[PET-OMat-S (machine-learned potential)] Cd4As2S [P3m1], (11-20) surface, 6.7 Å film: specific surface energy = 0.19 J/m^2
[SevenNet-0 (machine-learned potential)] GeTe [P63/mmc], (10-10) surface, 11.0 Å film: specific surface energy = 0.21 J/m^2
[GGA-PBE] MoSi3C4 [P3m1] (remark: doubtful: the average over energy may be far from the value at the Fermi level itself, and can even change the other way): density of states within about 0.4 eV of the Fermi energy = 0.240 states/eV per atom
[PET-OMat-S (machine-learned potential)] RuIrW2O10 [No. 8]: polycrystalline shear wave velocity = 3.459 km s⁻¹, θD^el = 482.9 K
[PBE+D3(BJ)] GeSSe [No. 156], atomically thin sheet, 2-layer slab: work function = 5.88 eV
[PBE+D3(BJ)] NbSnS2Se2 [No. 156], neutral S self-interstitial, vs. pure elements, 24 atoms/cell: formation enthalpy = 0.94 eV
[SevenNet-0 (machine-learned potential)] L11 NiCu: average volume per atom = 11.2 Å3/atom
[PBE+D3(BJ)] SnZnTe2 [No. 160], Cu substitutional on Zn, 1 in every 7 substituted: ΔE_sub = 0.79 eV